DFT results

crystal, space group, theory, remark, result
orthorhombic Zn3Au8Cu2, Cmmm, r²SCAN, -, mean imaginary dielectric constant ε₂ due to interband transitions at wavelengths of 800 to 2500 nm 39
orthorhombic YbCsGeS3, Cmcm, r2SCAN+rVV10, -, Yb local moment 0.18 μ_B
orthorhombic TiY2BaN4, Cmcm, r²SCAN, -, mean Ba Bader volume 23.9 Å^3; mean Y Bader volume 13.5 Å^3; mean Ti Bader volume 8.4 Å^3; mean N Bader volume 17.1 Å^3
rhombohedral PdRh, R-3m, r²SCAN, -, imaginary part of the dielectric constant due to interband transitions at 0.5 eV 207; imaginary part of the dielectric constant due to interband transitions at 0.75 eV 133; imaginary part of the dielectric constant due to interband transitions at 1 eV 65; imaginary part of the dielectric constant due to interband transitions at 1.25 eV 43; imaginary part of the dielectric constant due to interband transitions at 1.5 eV 36; imaginary part of the dielectric constant due to interband transitions at 2 eV 24
Sr2RuInN, P4/mmm, HSE, -, calculated band gap 0.00 eV
triclinic C21H16ClNO, P-1, r2SCAN + SOC, -, spin-splitting energy ΔE (VB) 0.00 meV; spin-splitting parameter α of the valence band 0.00 eV Å; magnitude of the conduction-band spin splitting 0.00 meV; conduction band spin splitting parameter α_c 0.00 eV Å
orthorhombic NiFe3Ti4, Pmmm, r²SCAN, -, bulk elastic modulus 129 GPa
cubic InRh6Y12, Im-3, r²SCAN, -, density of states at the Fermi level 0.67 per eV per atom
Sr4Sb2S, Cmce, r2SCAN+rVV10, -, average Bader charge of Sr 1.43 e; average Bader charge of Sb -2.07 e; average Bader charge of S -1.56 e
ScMoB2, Amm2, r²SCAN, -, formation energy per atom -0.62 eV/atom
NaLiZnF4, Cmcm, r²SCAN, -, first-neighbor distance r(Li–F) 1.83 angstrom; first-neighbor distance r(Zn–F) 1.88 angstrom; first-neighbor distance r(Na–F) 2.26 angstrom
RbCaPS4, P21/m, HSE, -, calculated minimum direct band gap 3.85 eV; calculated electronic band gap E_g with SOC included 3.77 eV
Sr2CuGa3Al4, P-4m2, r²SCAN, -, absolute value of eQV_zz/h at the copper nucleus 15.7 MHz; highest zero-field quadrupole resonance frequency of the Cu nuclei 7.84 MHz
Ca5PdAu4, P4/mmm, r²SCAN, -, bulk elastic modulus 57 GPa
rhombohedral In2BiSrO6, R3, r²SCAN, -, effective mass of electrons in the (001) plane 2.9 m0; electron effective mass along [001] 3.4 m0
tetragonal Ga4IrRh3Sr2, P-4m2, r²SCAN, -, ω_p 3.46 eV; RMS Fermi velocity 4.85 ×10⁵ m/s; ρλ 21.0 ×10⁻¹⁶ Ω m²; minimum plasma energy ħω_p 2.15 eV; largest intraband plasma frequency 3.96 eV; resistivity–mean free path product along the best axis 16.3 ×10⁻¹⁶ Ω m²
monoclinic NbTl2CsF8, P2/m, r2SCAN shifted to the HSE06 gap, -, refractive index n (λ → ∞) 1.61; high-frequency dielectric constant 2.60; index of refraction at 589 nm 1.64; Δn(λ → ∞) 0.043; birefringence at 589 nm 0.046; Abbe no. 29
cubic Cu3B7O13I boracite, -, r2SCAN+U, -, absolute value of eQV_zz/h at the iodine nucleus 0.453 MHz; highest zero-field quadrupole resonance frequency of the I nuclei 0.136 MHz
K4Tl3ScO8, R-3m, r²SCAN, -, K 3p orbital occupancy per atom 5.9; band center ε_3p − E_VBM of occupied K states -12.42 eV; Tl 6s orbital occupancy per atom 0.8; band center ε_6s − E_VBM of occupied Tl states -5.02 eV; Tl 6p orbital occupancy per atom 0.7; band center ε_6p − E_VBM of occupied Tl states -2.50 eV
monoclinic MoWV2C3, Cm, r²SCAN, "metallic, and in good metals electrons carry most of the heat", B/G ratio 1.56; longitudinal sound velocity v_L 7.29 km/s; transverse acoustic velocity 4.28 km/s; mean acoustic wave velocity 4.75 km/s; θ_D 644 K; lower limit of lattice thermal conductivity 1.8 W/m-K
rhombohedral PtNiO3, R-3, r2SCAN+U, -, ∂E_g/∂p 10.1 meV/GPa; calculated hydrostatic deformation potential of the gap (dE_g/dlnV) -2.02 eV; calculated logarithmic volume derivative of the minimum direct bandgap -1.86 eV; volume scaling exponent of the magnetic moment 0.03; bulk modulus (K) 201 GPa
tetragonal AgBaNaGeS4, I-4, r2SCAN shifted to the HSE06 gap, -, ordinary refractive index at 589 nm 2.36; refractive index n_c at 589 nm 2.27
trigonal Nb10Ge6C, P-31m, r²SCAN, -, elastic constant C11 362 GPa; elastic constant C12 139 GPa; elastic constant C13 109 GPa; elastic constant C33 339 GPa; elastic constant C44 102 GPa; elastic constant C15 11.6 GPa
rhombohedral Al12Pt6Ca, R-3m, r²SCAN, -, CIELAB lightness 79; color coordinate a* 1; CIE b* 0.00; CIELAB chroma 1
tetragonal IrRhCaGe2, I-4m2, r²SCAN, -, density of states at the Fermi level with spin-orbit coupling 0.26 per eV per atom
tetragonal Zn4Pt3PdSr2, P-4m2, r²SCAN, -, unscreened free-carrier plasma energy ħω_p 3.87 eV; smallest principal value of unscreened ħω_p 3.07 eV; position of the lowest plasmon resonance 10.82 eV; −Re(ε)/Im(ε) at a wavelength of 633 nm 0.46; opaque-surface solar absorptance α_sol 38 %; T_vis of a 10 nm film 29 %
Tl3Cr2PuSe6, C2/m, r2SCAN+rVV10, -, Tl 6s orbital occupancy per atom 1.8; mean energy of the filled thallium 6s states measured from the Fermi level -5.42 eV; Tl 6p orbital occupancy per atom 1.0; Cr 3d orbital occupancy per atom 4.7; mean energy of the filled chromium 3d states measured from the Fermi level -2.66 eV; Pu 6d orbital occupancy per atom 2.1
rhombohedral Ag6SeF12, R-3, r²SCAN, -, Ag local moment 0.21 μ_B
MoCoIr2, Cmcm, r²SCAN, -, elastic constant C11 595 GPa; elastic constant C12 167 GPa; elastic constant C13 155 GPa; elastic constant C22 500 GPa; elastic constant C23 212 GPa; elastic constant C33 564 GPa
PrMg12, I4/mmm, r²SCAN, -, CIELAB lightness 91; color coordinate a* 1; CIE b* -2; CIELAB chroma 2
rhombohedral BiGa2As, R3m, r2SCAN+rVV10, -, product of resistivity and electron mean free path along the least favourable axis 811 ×10⁻¹⁶ Ω m²
rhombohedral Np3ScRb4Te8, R-3m, r2SCAN+rVV10, -, net magnetization 0.23 T